DFT results

| Formula | Space group | Functional | Result | measured |
|---|---|---|---|---|
| Ga8 Sr2 Zn9 | R3̄m | r²SCAN | calculated density 6.54 g/cm3; energy relative to competing phases 127 meV per atom; cohesive energy 2.23 eV per atom; electronic DOS g(E_F) 0.28 per eV per atom | - |
| Cl3 K1 V1 | P6₃/mmc | r²SCAN+rVV10 | calculated density 2.72 g/cm3; energy relative to competing phases -16 meV per atom; cohesive energy 3.96 eV per atom | - |
| ThNi2Ge2 | I4/mmm | r²SCAN | calculated density 9.81 g/cm3; energy relative to competing phases 21 meV per atom; cohesive energy 5.32 eV per atom; electronic DOS g(E_F) 0.50 per eV per atom | - |
| Sr2FeNbO6 | P4/mbm | r²SCAN+U | calculated density 5.57 g/cm3; energy relative to competing phases 12 meV per atom | - |
| 2H-AgNiO2 | P63/mmc | r²SCAN | calculated density 7.29 g/cm3; energy relative to competing phases -62 meV per atom; cohesive energy 4.11 eV per atom; electronic DOS g(E_F) 0.38 per eV per atom | - |
| Fe1 I1 K2 O6 | R3̄m | r²SCAN | calculated density 4.62 g/cm3; energy relative to competing phases 50 meV per atom; cohesive energy 3.67 eV per atom | - |
| B6 Ca1 Mo2 | P6/mmm | GGA-PBE | calculated density 5.67 g/cm3; energy relative to competing phases 104 meV per atom; cohesive energy 6.12 eV per atom; electronic DOS g(E_F) 0.36 per eV per atom | - |
| Al3 Ru1 Sc2 | P6₃/mmc | r²SCAN | calculated density 4.39 g/cm3; energy relative to competing phases -57 meV per atom; cohesive energy 4.89 eV per atom; electronic DOS g(E_F) 0.63 per eV per atom | - |
| sodium chloride | R3m | DFT-LDA | calculated density 1.54 g/cm3 | NaCl (halite, Fm-3m): density 2.17 g/cm³ (from specific gravity) |
| molybdenum mononitride | P2₁/c | r²SCAN | calculated density 9.05 g/cm3; cohesive energy 5.73 eV per atom; electronic DOS g(E_F) 0.32 per eV per atom | MoN (hexagonal): density 9.18 g/cm³ (theoretical density) |
| molybdenum iron boride | Pbam | r²SCAN | calculated density 8.46 g/cm3; cohesive energy 6.08 eV per atom; electronic DOS g(E_F) 0.355 per eV per atom | Mo2FeB2 (P4/mbm): density 8.441 g/cm³ |
| chromium trioxide | P1̄ | r²SCAN+U+rVV10 | calculated density 3.38 g/cm3; energy relative to competing phases 175 meV per atom | CrO3 (Ama2): density 2.8 g/cm³ |